DFT results

1. CdSn4S5 [I4/mmm]: PET-MAD-S 1.6 (machine-learned potential) formation energy per atom -0.5 eV per atom